Calculated properties

## tetragonal Zn3Pd in I4/mmm
r2SCAN results
G-modulus: 45 GPa
Young's modulus: 121 GPa

## orthorhombic Cr3Fe2O12 in Pbcn
r2SCAN+U results
G-modulus: 41 GPa
Young's modulus: 100 GPa

## triclinic GePO3N in P1
r2SCAN results
G-modulus: 33 GPa
Young's modulus: 77 GPa

## orthorhombic W3Hf in Immm
r2SCAN results
G-modulus: 90 GPa
Young's modulus: 241 GPa

## B19 IrW
r2SCAN results
G-modulus: 195 GPa
Young's modulus: 496 GPa

## hexagonal Nb6BaS8 in P-6
PBEsol results
G-modulus: 65 GPa
Young's modulus: 166 GPa

## tetragonal Sn5In6 in I4/mmm
r2SCAN results
G-modulus: 6 GPa
Young's modulus: 17 GPa

## monoclinic Au4HgMgO8 in P2/c
r2SCAN results
G-modulus: 43 GPa
Young's modulus: 114 GPa

## monoclinic Os3Y2Ge5 in C2/c
r2SCAN results
G-modulus: 71 GPa
Young's modulus: 185 GPa

## SmNbO4 in C2/c
r2SCAN results
G-modulus: 57 GPa
Young's modulus: 151 GPa

## tetragonal Be3CdTe4 in I-42m
r2SCAN results
G-modulus: 31 GPa
Young's modulus: 78 GPa

## cubic AlGaPt in F-43m
r2SCAN results
G-modulus: 32 GPa
Young's modulus: 90 GPa

## orthorhombic GaNaSb4 in Pnma
r2SCAN+rVV10 results
G-modulus: 16 GPa
Young's modulus: 41 GPa

## rhombohedral RuLiO3 in R3c
r2SCAN results
G-modulus: 99 GPa
Young's modulus: 247 GPa

## Sc3Rh4Al in P4/mmm
PBEsol results
G-modulus: 72 GPa
Young's modulus: 188 GPa

## CsRbZn2MnTe4 in Ima2
r2SCAN+rVV10 results
G-modulus: 12 GPa
Young's modulus: 30 GPa